Simulation summary

Crystal, Theory, Remark, Thermochemical threshold at 0 K [eV]
gas-phase dissociative attachment (e + Fe(CO)3 → CO + Fe(CO)2⁻), ωB97M-V//ωB97X-D3(BJ), not checked against measurements; a ground state's spin is unsure; spin-contaminated, 0.26